DFT results

When the H-elimination step cyclo[C(CHCH$_{3}$)CHCHCHCHCH]* → cyclo[C(CHCH$_{2}$)CHCHCHCHCH]* + H* on an Ru(10-11) slab is calculated with optB88-vdW//rev-vdW-DF2 (remark: not checked against measurements), the reaction energy at infinite separation of the adsorbed species is -0.42 eV.